Simulation summary

- LaB₆ in Pm-3m, r2SCAN-optimized geometry: HSE06 + Boltzmann transport with a constant mean free path (remark: not checked against measurements) transverse orbital magnetoresistance Δρ/ρ (averaged over three axes, with field times mean free path at 100 T nm) 1.2 %, transverse orbital magnetoresistance Δρ/ρ (averaged over three axes, with field times mean free path at 1000 T nm) 11 %, longitudinal orbital magnetoresistance Δρ/ρ (averaged over three axes, with field times mean free path at 100 T nm) 1.3 %, longitudinal orbital magnetoresistance Δρ/ρ (averaged over three axes, with field times mean free path at 1000 T nm) 11 %
- LaTiGe₃ in P6₃/mmc, r2SCAN-optimized geometry: HSE06 + Boltzmann transport with a constant mean free path (remark: not checked against measurements) transverse orbital magnetoresistance Δρ/ρ (averaged over three axes, with field times mean free path at 100 T nm) 2.5 %, transverse orbital magnetoresistance Δρ/ρ (averaged over three axes, with field times mean free path at 1000 T nm) 49 %, longitudinal orbital magnetoresistance Δρ/ρ (averaged over three axes, with field times mean free path at 100 T nm) 1.6 %, longitudinal orbital magnetoresistance Δρ/ρ (averaged over three axes, with field times mean free path at 1000 T nm) 25 %
- Heusler Ni₂CuSn, r2SCAN-optimized geometry: HSE06 + Boltzmann transport with a constant mean free path (remark: not checked against measurements; the lattice has imaginary phonons at 295 K in one or more functionals) transverse orbital magnetoresistance Δρ/ρ (averaged over three axes, with field times mean free path at 100 T nm) 0.60 %, transverse orbital magnetoresistance Δρ/ρ (averaged over three axes, with field times mean free path at 1000 T nm) 16 %, longitudinal orbital magnetoresistance Δρ/ρ (averaged over three axes, with field times mean free path at 100 T nm) 0.13 %, longitudinal orbital magnetoresistance Δρ/ρ (averaged over three axes, with field times mean free path at 1000 T nm) 4.7 %
- C15 LuRh₂ in Fd-3m, r2SCAN-optimized geometry: HSE06 + Boltzmann transport with a constant mean free path (remark: not checked against measurements) transverse orbital magnetoresistance Δρ/ρ (averaged over three axes, with field times mean free path at 100 T nm) 2.7 %, transverse orbital magnetoresistance Δρ/ρ (averaged over three axes, with field times mean free path at 1000 T nm) 59 %, longitudinal orbital magnetoresistance Δρ/ρ (averaged over three axes, with field times mean free path at 100 T nm) 0.93 %, longitudinal orbital magnetoresistance Δρ/ρ (averaged over three axes, with field times mean free path at 1000 T nm) 14 %
- Ti₄P₃ in I-43d, r2SCAN-optimized geometry: LAK + Boltzmann transport with a constant mean free path (remark: not checked against measurements) transverse orbital magnetoresistance Δρ/ρ (averaged over three axes, with field times mean free path at 100 T nm) 1.7 %, transverse orbital magnetoresistance Δρ/ρ (averaged over three axes, with field times mean free path at 1000 T nm) 37 %, longitudinal orbital magnetoresistance Δρ/ρ (averaged over three axes, with field times mean free path at 100 T nm) 1.1 %, longitudinal orbital magnetoresistance Δρ/ρ (averaged over three axes, with field times mean free path at 1000 T nm) 23 %
- ScPdGe in P-62m, r2SCAN-optimized geometry: r²SCAN + SOC + Boltzmann transport with a constant mean free path (remark: not checked against measurements) transverse orbital magnetoresistance Δρ/ρ (averaged over three axes, with field times mean free path at 100 T nm) 1.8 %, transverse orbital magnetoresistance Δρ/ρ (averaged over three axes, with field times mean free path at 1000 T nm) 45 %, longitudinal orbital magnetoresistance Δρ/ρ (averaged over three axes, with field times mean free path at 100 T nm) 0.94 %, longitudinal orbital magnetoresistance Δρ/ρ (averaged over three axes, with field times mean free path at 1000 T nm) 19 %
- Re₃Ge₇ in Cmcm, crystal structure from r²SCAN, cell edges a, b, c in order of increasing length: PBEsol + Boltzmann transport with a constant mean free path (remark: not checked against measurements) transverse orbital magnetoresistance Δρ/ρ (averaged over three axes, with field times mean free path at 100 T nm) 1.2 %, transverse orbital magnetoresistance Δρ/ρ (averaged over three axes, with field times mean free path at 1000 T nm) 65 %, longitudinal orbital magnetoresistance Δρ/ρ (averaged over three axes, with field times mean free path at 100 T nm) 0.11 %, longitudinal orbital magnetoresistance Δρ/ρ (averaged over three axes, with field times mean free path at 1000 T nm) 2.7 %
- V₅SiB₂ T2 phase, r2SCAN-optimized geometry: r²SCAN + Boltzmann transport with a constant mean free path (remark: not checked against measurements) transverse orbital magnetoresistance Δρ/ρ (averaged over three axes, with field times mean free path at 100 T nm) 2.0 %, transverse orbital magnetoresistance Δρ/ρ (averaged over three axes, with field times mean free path at 1000 T nm) 52 %, longitudinal orbital magnetoresistance Δρ/ρ (averaged over three axes, with field times mean free path at 100 T nm) 0.64 %, longitudinal orbital magnetoresistance Δρ/ρ (averaged over three axes, with field times mean free path at 1000 T nm) 10 %
- HfNiGa in P-62m, r2SCAN-optimized geometry: LAK + Boltzmann transport with a constant mean free path (remark: not checked against measurements) transverse orbital magnetoresistance Δρ/ρ (averaged over three axes, with field times mean free path at 100 T nm) 1.1 %, transverse orbital magnetoresistance Δρ/ρ (averaged over three axes, with field times mean free path at 1000 T nm) 47 %, longitudinal orbital magnetoresistance Δρ/ρ (averaged over three axes, with field times mean free path at 100 T nm) 0.51 %, longitudinal orbital magnetoresistance Δρ/ρ (averaged over three axes, with field times mean free path at 1000 T nm) 23 %
- Pd₃Tl₂Se₂ in R-3m, r2SCAN-optimized geometry: PBEsol + Boltzmann transport with a constant mean free path (remark: not checked against measurements) transverse orbital magnetoresistance Δρ/ρ (averaged over three axes, with field times mean free path at 100 T nm) 2.7 %, transverse orbital magnetoresistance Δρ/ρ (averaged over three axes, with field times mean free path at 1000 T nm) 72 %, longitudinal orbital magnetoresistance Δρ/ρ (averaged over three axes, with field times mean free path at 100 T nm) 1.3 %, longitudinal orbital magnetoresistance Δρ/ρ (averaged over three axes, with field times mean free path at 1000 T nm) 28 %
- ThCr2Si2-type SrPd₂Sb₂ in I4/mmm, r2SCAN-optimized geometry: r²SCAN + Boltzmann transport with a constant mean free path (remark: not checked against measurements) transverse orbital magnetoresistance Δρ/ρ (averaged over three axes, with field times mean free path at 100 T nm) 0.78 %, transverse orbital magnetoresistance Δρ/ρ (averaged over three axes, with field times mean free path at 1000 T nm) 23 %, longitudinal orbital magnetoresistance Δρ/ρ (averaged over three axes, with field times mean free path at 100 T nm) 0.22 %, longitudinal orbital magnetoresistance Δρ/ρ (averaged over three axes, with field times mean free path at 1000 T nm) 8.1 %
- cubic perovskite ScRh₃B, r2SCAN-optimized geometry: PBEsol + Boltzmann transport with a constant mean free path (remark: not checked against measurements) transverse orbital magnetoresistance Δρ/ρ (averaged over three axes, with field times mean free path at 100 T nm) 0.94 %, transverse orbital magnetoresistance Δρ/ρ (averaged over three axes, with field times mean free path at 1000 T nm) 26 %, longitudinal orbital magnetoresistance Δρ/ρ (averaged over three axes, with field times mean free path at 100 T nm) 0.74 %, longitudinal orbital magnetoresistance Δρ/ρ (averaged over three axes, with field times mean free path at 1000 T nm) 20 %
- Mo2IrB2 in Pnnm, r2SCAN structure, axes c < a < b: LAK + Boltzmann transport with a constant mean free path (remark: not checked against measurements) transverse orbital magnetoresistance Δρ/ρ (averaged over three axes, with field times mean free path at 100 T nm) 2.8 %, transverse orbital magnetoresistance Δρ/ρ (averaged over three axes, with field times mean free path at 1000 T nm) 53 %, longitudinal orbital magnetoresistance Δρ/ρ (averaged over three axes, with field times mean free path at 100 T nm) 1.1 %, longitudinal orbital magnetoresistance Δρ/ρ (averaged over three axes, with field times mean free path at 1000 T nm) 19 %
- jacutingaite (HgPt₂Se₃), r2SCAN-optimized geometry: LAK + Boltzmann transport with a constant mean free path (remark: not checked against measurements) transverse orbital magnetoresistance Δρ/ρ (averaged over three axes, with field times mean free path at 100 T nm) 11 %, transverse orbital magnetoresistance Δρ/ρ (averaged over three axes, with field times mean free path at 1000 T nm) 320 %, longitudinal orbital magnetoresistance Δρ/ρ (averaged over three axes, with field times mean free path at 100 T nm) 3.9 %, longitudinal orbital magnetoresistance Δρ/ρ (averaged over three axes, with field times mean free path at 1000 T nm) 34 %
- Os₂B₃ in P6₃/mmc, r2SCAN-optimized geometry: r²SCAN + SOC + Boltzmann transport with a constant mean free path (remark: not checked against measurements) transverse orbital magnetoresistance Δρ/ρ (averaged over three axes, with field times mean free path at 100 T nm) 0.36 %, transverse orbital magnetoresistance Δρ/ρ (averaged over three axes, with field times mean free path at 1000 T nm) 18 %, longitudinal orbital magnetoresistance Δρ/ρ (averaged over three axes, with field times mean free path at 100 T nm) 0.092 %, longitudinal orbital magnetoresistance Δρ/ρ (averaged over three axes, with field times mean free path at 1000 T nm) 3.2 %
- Y₃Ir in Pnma, relaxed using the r2SCAN functional, c the shortest axis and b the longest: r²SCAN + SOC + Boltzmann transport with a constant mean free path (remark: not checked against measurements) transverse orbital magnetoresistance Δρ/ρ (averaged over three axes, with field times mean free path at 100 T nm) 4.9 %, transverse orbital magnetoresistance Δρ/ρ (averaged over three axes, with field times mean free path at 1000 T nm) 120 %, longitudinal orbital magnetoresistance Δρ/ρ (averaged over three axes, with field times mean free path at 100 T nm) 1.6 %, longitudinal orbital magnetoresistance Δρ/ρ (averaged over three axes, with field times mean free path at 1000 T nm) 22 %